Calculated properties

When anatase TiO2 (100) (bulk I41/amd, free-standing slab, 8 cation layers) (2×1 cell, with 2 × (3 O replaced by 2 N) on each face per 72 Å² cell) is calculated with r²SCAN+rVV10 (remark: the same calculation in HSE06 missed its lab check; the k-mesh can miss a band edge), the ionisation energy (from the bulk band edge, mean of both faces) is 6.76 eV.
When the reaction Hf(MeCp)(NH2)* + H* → Hf(NH2)* + MeCpH* on Hf/N-terminated HfN(100) (MeCpH: 1-methylcyclopentadiene) is calculated with r²SCAN+rVV10//rev-vdW-DF2 (remark: this method puts whole depositions too far uphill), the reaction energy (each species adsorbed separately) is 1.95 eV.
When Si on Al's site next to interstitial H in theta-Al2O3 in C2/m (charge +1, spin 1/2, on the Al site with 4 O at a mean 1.77 Å, about C1 symmetry, nucleus: O with 1 H at 1.41 Å and 3 Al at 1.80 to 1.94 Å, 1.41 Å from the atom with the most spin) is calculated with PBEsol on HSE06 geometries (remark: this charge is never the stable one), the isotropic ¹⁷O hyperfine coupling a is -129 MHz, the axial ¹⁷O hyperfine coupling b (A∥ = a + 2b) is -30.0 MHz and the net spin on the atom (in its Voronoi cell) is 0.188 electrons.
We ran HSE06 on interstitial carbon near the Si(001)/SiO2 interface (model 2) (1.3 Å into the Si from interface 1, bonded to 3 Si at charge +1, bonded to 3 Si at charge -2) (remark: one site in one model; one charge is only metastable; this method missed its lab check; includes rebonding) and found that its vertical level above valence band of Si (charge -1 to 0) is 0.85 eV, its relaxation energy after the vertical transition (charge -1 to 0) is 0.60 eV and its mass-weighted displacement ΔQ between the charge states (0/-1) is 6.7 amu^½ Å.
When N out-diffusion at the Mo(100) surface (the most weakly bound atom of an adsorbed layer of 10.1 N atoms/nm² (8 per cell), with the others left on the surface, from its most stable site 2.15 to 4.3 Å deep to that up to 2.15 Å deep) is calculated with BEEF-vdW on rescaled rev-vdW-DF2 geometries (remark: not checked against measurements; not the effective barrier, as the route passes a lower minimum that would trap the atom), the energy of the saddle point relative to the starting site (without zero-point energy) is 1.08 eV.
We ran r²SCAN on an O atom (neighbours Ga at 1.94 Å (which has 5 O), In at 2.04 Å (6 O), In at 2.09 Å (5 O); 2.55 Å from the defect) at interstitial H (charge -1; as H on metal; nearest metals In at 1.8 Å, In at 1.9 Å, In at 2.8 Å, Ga at 3.1 Å and In at 3.5 Å) in amorphous multicomponent oxide with In, Ga and Zn cations in a mole ratio of 5:1:6 (remark: not checked against measurements; a learned potential made the glass; usually not the lowest form at this charge; includes a lasting rearrangement of the glass; without the cell's charged background, about 0.2 eV higher per unit of positive charge; with the core hole its sign may differ) and found that its initial-state O 1s binding-energy shift (relative to its element's mean in the defect-free film) is -0.87 eV and its initial-state O 1s binding-energy shift (relative to the same atom without the defect) is -1.27 eV.
When the reaction Ga* + F* + H(Me2amd)(g) → Ga(Me2amd)* + HF(g) (Me2amd = N,N'-dimethylacetamidinate) at a top Ga atom (originally bonded to 5 F) on amorphous GaF3 (1.39 nm² cell) is calculated with RPBE//r²SCAN+rVV10 (remark: not checked against measurements; one site of one small amorphous model), the reaction energy of the ligand's uptake is -0.30 eV.
We ran r²SCAN on C at the N position complexed with C at the B position in cubic BN (in its lowest form at each charge) (remark: not checked against measurements) and found that its relaxation volume (charge +1, Fermi level at the valence band top) is 0.6 Å³, its relaxation volume (charge +1, Fermi level at the conduction band bottom) is 1.1 Å³, its slope of the formation energy with tensile biaxial strain in the (001) plane (charge +1, Fermi level at the valence band top, minimum over orientations) is -56 meV/%, its slope of the formation energy with tensile biaxial strain in the (001) plane (charge +1, Fermi level at the valence band top, maximum over orientations) is -5 meV/%, its slope of the formation energy with tensile strain under uniaxial stress along [110] (charge +1, Fermi level at the valence band top, minimum over orientations) is -33 meV/% and its slope of the formation energy with tensile strain under uniaxial stress along [110] (charge +1, Fermi level at the valence band top, maximum over orientations) is 12 meV/%.